DFT results

formula  space group  functional  result
MgFeGe (magnesium iron germanide)  Pnma  r2SCAN meta-GGA  states at the Fermi level per eV per atom of its element (Fe 3d) 0.50; states at the Fermi level per eV per atom of its element (Ge 4s) 0.015; states at the Fermi level per eV per atom of its element (Ge 4p) 0.22
Eu2BiNbO6 (europium bismuth niobium oxide)  C2/m  r2SCAN meta-GGA  magnetisation 1.12 T
CuHgCr4S8 (copper mercury chromium sulfide)  F-43m  r2SCAN meta-GGA  site moments (Cu) -0.20 μB; site moments (Cr) 2.75 μB
Sc3Sb2Te  P63/mmc  r2SCAN+rVV10  shear modulus 42.9 GPa; Young's modulus 107 GPa; Poisson ratio 0.25; density 5.55 g/cm³; hydrostatic bulk modulus 71.7 GPa; universal anisotropy index 0.39